With transition-state theory on r2SCAN+rVV10, we obtain for the etch step (*Ge)SiF3 → *GeF + SiF2(g) (SiF2 leaving; once the site has reacted with 2 F2; Ge in place of three of the site's Si neighbours) on dimer-reconstructed Si(100)-(2×1) surface with each dimer atom capped by one F (lateral cell area of 1.18 nm²) (remark: this method missed its lab check on barriers; a higher saddle may lie on the way; the products lie above the transition state; the saddle may be that of another motion) a log10(k/s⁻¹) for barrier crossing at 25 °C of -34.7, a log10(k/s⁻¹) for barrier crossing at 250 °C of -13.5 and a log10(k/s⁻¹) for barrier crossing at 600 °C of -2.2. Calculations on the etch step (*O)3Si(OH) + HF(g) + NH3(g) → (*O)2SiF(OH) + *OH + NH3(g) (HF breaking the Si-O back bond, with NH3 as the proton's relay) on amorphous SiO2 with 4.1 OH per nm² (at a site where one Si atom starts bonded to O at 1.60, O at 1.63, O at 1.64, O at 1.64 Å, 1.45 nm² cell) with transition-state theory on RPBE//r2SCAN+rVV10 (remark: r2SCAN+rVV10 missed its lab check on barriers; a higher saddle may lie on the way; one patch of a glass that a learned potential made; one site of one small amorphous model; the products lie above the transition state; the saddle covers only a later part of the step; the surface is metastable, as it has a lower form) yield a log10(k/s⁻¹) from the adsorbed state at 25 °C of -4.1, a log10(k/s⁻¹) from the adsorbed state at 250 °C of 3.1 and a log10(k/s⁻¹) from the adsorbed state at 600 °C of 7.0. With transition-state theory on r2SCAN+rVV10, we obtain for the reaction Ge (second layer) + Si (top layer) → Ge (top layer) + Si (second layer) (direct exchange between the top two layers; the two bonded atoms swap places directly, with no adatom or vacancy to help) on Si(001)-(2×1):H (2.36 nm² slab cell) (remark: not checked against measurements; a bare dimer is flat rather than buckled in some state; a higher saddle may lie on the way) a log10(k/s⁻¹) at 400 °C of -12.1, a log10(k/s⁻¹) at 600 °C of -6.0, a log10(k/s⁻¹) at 800 °C of -2.1 and a log10(k/s⁻¹) at 1000 °C of 0.5. Calculations on the reaction N-SiH2I* + NH3 → N-SiH2(NH2)* + HI (co-reactant's ligand exchange; following N-H* + SiH2I2 → N-SiH2I* + HI; the grafted Si is bonded to one NH of the surface) on β-Si$_{3}$N$_{4}$(0001), surface coverage 6.0 NH$_{2}$ nm⁻² and 6.0 NH nm⁻² (1.50 nm² slab cell) with transition-state theory on r2SCAN+rVV10 (remark: this method missed its lab check on barriers; the products lie above the transition state) yield a log10(k/s⁻¹) from the adsorbed state at 300 °C of 7.7 and a log10(k/s⁻¹) from the adsorbed state at 400 °C of 8.2. Calculations on the reaction Si4H10(g) → Si2H5* + Si2H5* (dissociative adsorption) at two bonded surface atoms (bare Ge and bare Ge) on H/Ge(110) surface, H-covered everywhere but the reaction site (1.36 nm² slab cell) with transition-state theory on rev-vdW-DF2//r2SCAN+rVV10 (remark: r2SCAN+rVV10 missed its lab check on barriers) yield a log10(k/s⁻¹) from the adsorbed state at 300 °C of 5.1, a log10(k/s⁻¹) from the adsorbed state at 400 °C of 6.2 and a log10(k/s⁻¹) from the adsorbed state at 500 °C of 7.0. Calculations on the reaction C2H5* → H* + C2H4(g) (β-hydride elimination; the group's β H atom goes to the Si atom that bore the alkyl) at two neighbouring atoms of a step's edge (Si-C2H5 and Si-H) on bilayer-stepped 4H-SiC(000$\bar{1}$), otherwise H-saturated (2.62 nm² slab cell) with transition-state theory on ωB97M-V//r2SCAN+rVV10 with a CCSD(T) cluster correction (remark: not checked against measurements) yield a log10(k/s⁻¹) at 1100 °C of 0.7, a log10(k/s⁻¹) at 1350 °C of 2.7 and a log10(k/s⁻¹) at 1600 °C of 4.2. With transition-state theory on rev-vdW-DF2//r2SCAN+rVV10, we obtain for the reaction O-H* + AlMe2(OiPr) → O-AlMe(OiPr)* + CH4 (first ligand exchange) on hydroxylated monoclinic HfO2(001), with 7.6 bridging OH per nm² (periodic cell with a 1.06 nm² cross section) (remark: r2SCAN+rVV10 missed its lab check on barriers) a log10(k/s⁻¹) from the adsorbed state at 100 °C of 5.4, a log10(k/s⁻¹) from the adsorbed state at 200 °C of 7.1, a log10(k/s⁻¹) from the adsorbed state at 300 °C of 8.2 and a log10(k/s⁻¹) from the adsorbed state at 400 °C of 9.0. With transition-state theory on HSE06-D3(BJ)//r2SCAN+rVV10, we obtain for the reaction O-H* + O-SiH2Cl* → (O)2SiH2* + HCl (later ligand exchange; following O-H* + SiH2Cl2 → O-SiH2Cl* + HCl; the grafted Si is bonded to one O of the surface) on hydroxylated α-Al2O3(0001), with 15.3 bridging OH per nm² (1.37 nm² cell) (remark: r2SCAN+rVV10 missed its lab check on barriers; the products lie above the transition state) a log10(k/s⁻¹) at 100 °C of 6.3, a log10(k/s⁻¹) at 200 °C of 7.5, a log10(k/s⁻¹) at 300 °C of 8.3 and a log10(k/s⁻¹) at 400 °C of 8.9.